## rock-salt NTi (001) surface, 12.8 Å thin film
LDA results
remark: doubtful: it includes the strain energy of another functional's geometry
surface energy: 1.7 J/m²